DFT results

Calculations on SiHI3* dissociation to SiI3* + H* on the CoSi(100) surface exposing both Co and Si with optB88-vdW//rev-vdW-DF2 (remark: not checked against measurements; an adsorbate has partly split) yield a ΔrE for separately adsorbed species of 0.02 eV.

With RPBE//rev-vdW-DF2, we obtain for the reaction Ni(iPr-dad)* → Ni(CH3CH(CH3)NCHCHNC(CH3)CH3)* + H* on Al/Ni-terminated NiAl(110) (iPr-dad: 1,4-diisopropyl-1,4-diazabutadiene) (remark: this method puts whole depositions too far uphill) a ΔrE for separately adsorbed species of 0.53 eV.

With rev-vdW-DF2//r2SCAN+rVV10, we obtain for the reaction Si2Cl6 → SiCl3* + SiCl3* on pristine W(110) (cell footprint 1.13 nm²) (remark: not checked against measurements) a reaction energy before product desorption, relative to the separated reactants of -3.97 eV.

Calculations on the surface reaction Si(CH3)2(OH)_ads → Si(CH3)(OH)_ads + CH3_ads over Ru(0001) with rev-vdW-DF2 (remark: not checked against measurements) yield a ΔrE for separately adsorbed species of -0.41 eV.

Calculations on the reaction SiH2F2* → SiH2F* + F* on Si-terminated tetragonal MoSi2(112) with rev-vdW-DF2 (remark: not checked against measurements) yield a ΔrE for separately adsorbed species of -0.88 eV.

With PBE0-D3(BJ) on r2SCAN+rVV10 geometries, we obtain for the reaction Si-N + H2 → Si-H + H-N of one molecule with one Si-N bond in hydrogenated amorphous silicon carbonitride (SiCN:H) with 39% H (modelled as Si36N22C28H54) (at one 1.73 Å bond picked as typical, with the attacked Si bonded to 2 N and 2 C, and the leaving N to 1 H and 2 Si at angles of 121° and 123° to the bond) (remark: the same calculation in r2SCAN+rVV10 missed its lab check on reaction energies; the glass is a bond-switching model) an overall reaction energy from the free gas molecule and guest-free glass to the product (negative if downhill) of 1.05 eV.

Calculations on SiCl2F2* dissociation to SiCl2F* + F* on the NiSi(111) surface exposing both Ni and Si with RPBE//rev-vdW-DF2 (remark: not checked against measurements) yield a ΔrE for separately adsorbed species of -1.03 eV.

With HSE06-D3(BJ)//r2SCAN+rVV10, we obtain for the reaction GeCl2(g) → GeCl2* (addition to dangling bonds; the Ge atom bridges the two sites) at two neighbouring rebonded atoms at a step's foot (bare Si and bare Si) on clean Si(001)-(2×1) with rebonded SB steps (cell cross-section 4.73 nm² parallel to the surface) (remark: not checked against measurements; a structure isn't fully relaxed; the steps were kept buckled, though a level form with spins is lower in some methods) an energy of reaction, from isolated reactants to product of -2.50 eV.

With RPBE//r2SCAN+rVV10, we obtain for the reaction O-H* + O-Hf(C5H5)(NMe2)2* → (O)2Hf(C5H5)(NMe2)* + HNMe2 (later ligand exchange; following O-H* + HfCp(NMe2)3 → O-Hf(C5H5)(NMe2)2* + HNMe2; the grafted Hf is bonded to one O and one OH of the surface) on hydroxyl-covered (0001) face of hexagonal La2O3 with an areal density of 10.0 OH nm⁻² (cell cross-section 1.20 nm² parallel to the surface) (remark: not checked against measurements) an energy change of reaction, final state = separated products of -0.75 eV, a best-site reaction energy, products separated of -1.12 eV, a reaction energy ΔE before by-product desorption, products adsorbed of -0.20 eV and an E_des (product) of -0.54 eV.

Calculations on the reaction Hf(NMe2)4 → HfC8H24N4* (in which the surface's N-Si bond parts; Hf(NMe2)4 = tetrakis(dimethylamido)hafnium) on amorphous Si3N4 with surface densities of 4.3 NH2 and 4.3 NH per nm² (cell footprint 1.16 nm²) with optB88-vdW//r2SCAN+rVV10 (remark: not checked against measurements; its edge-sharing tetrahedra may be unusually reactive; one patch of a glass that a learned potential made; other bonds change too; the slab has a lower form) yield an adsorbed-product state energy with respect to the isolated reactants (with annealing of the surface) of -2.22 eV.

Calculations on the elementary step SiHN(CH3)2* + * → N(CH3)2* + SiH* on Si-terminated TiSi2(111) in the C54 phase with r2SCAN+rVV10//rev-vdW-DF2 (remark: not checked against measurements) yield a ΔrE for separately adsorbed species of 0.06 eV.

With RPBE//rev-vdW-DF2, we obtain for the reaction Ti(N(CH3)2)2* → Ti(CH3NCH2)(N(CH3)2)* + H* on Si-terminated TiSi(210) (axes b < c < a) (remark: this method puts whole depositions too far uphill) a ΔrE for separately adsorbed species of 0.21 eV.

With r2SCAN+rVV10//rev-vdW-DF2, we obtain for splitting of chemisorbed SiClCH3 into adsorbed SiCH3 and a chlorine adatom on Si-terminated CoSi2(111) (remark: not checked against measurements) a ΔrE for separately adsorbed species of -0.23 eV.

Calculations on the dissociation of adsorbed Ti(C2H5)I3 into adsorbed TiI3 and C2H5 on the Al-terminated Al3Ti(110) surface with RPBE//rev-vdW-DF2 (remark: this method puts whole depositions too far uphill) yield a ΔrE for separately adsorbed species of -0.23 eV.

Calculations on the elementary step SiI2OH* → SiI2* + OH* on the Ru/Si-terminated (110) surface of RuSi in the CsCl structure type with RPBE//rev-vdW-DF2 (remark: not checked against measurements) yield a ΔrE for separately adsorbed species of 1.21 eV.

With r2SCAN+rVV10//rev-vdW-DF2, we obtain for the reaction of Ni(acac)2* with O* to form Ni(CH3C(O)CHC(CH2)O)(acac)* and OH* on the Ni(111) surface (acac: acetylacetonate) (remark: this method puts whole depositions too far uphill; its magnetic state may differ from rev-vdW-DF2's) a ΔrE for separately adsorbed species of -0.58 eV.